Simulation summary

We ran LDA on the SnGeS2(010) surface in Cm (5.9 Å film) and found that its ionization energy is 4.53 eV.